Compound & Space group & System & Functional & Density of states within about 0.2 eV of the Fermi energy [states/eV per atom] & Electron spin polarization in an energy window around E$_{F}$ [%] & Largest local magnetic moment (spin contribution) [μB] \\
\hline
Al$_{2}$FeSc & P4/mmm, No. 123 & (110) facet, 8.3 Å thin film & r2SCAN+rVV10 & 0.649 & -8.86 & 2.534 \\
PtFe$_{8}$ & I4/mmm, No. 139 & (100) facet, 12.8 Å thin film & vdW-DF2 & 1.267 & -4.48 & 2.744 \\